DFT results

Ca2PdGa3 (Cm), neutral Pd vacancy, Pd-rich; r2SCAN; defect formation enthalpy ΔHf: 2.09 eV
CuCdGaS3 (Cm), neutral S vacancy, S-rich; r2SCAN; defect formation enthalpy ΔHf: 2.45 eV
orthorhombic sodium hafnium nitride NaHf2N3 (Cmcm), V_N^{0}, N-rich conditions; r2SCAN; defect formation enthalpy ΔHf: 3.12 eV
Sc3AgN (I4/mcm), neutral N vacancy, N-rich; r2SCAN; defect formation enthalpy ΔHf: 4.52 eV
rhombohedral bismuth indium sulfide Bi3InS6 (R3m), V_In^{0}, In-rich conditions; r2SCAN; defect formation enthalpy ΔHf: 4.09 eV
Mg3CdO4 (Pmn21), neutral O vacancy, O-rich; HSE06; defect formation enthalpy ΔHf: 4.82 eV
monoclinic barium gallium nitride Ba3Ga3N5 (C2/c), V_N^{0}, N-rich conditions; r2SCAN; defect formation enthalpy ΔHf: 2.10 eV
stannite Cu2GeHgTe4, V_Cu^{0}, Cu-rich conditions; r2SCAN+rVV10; defect formation enthalpy ΔHf: 0.25 eV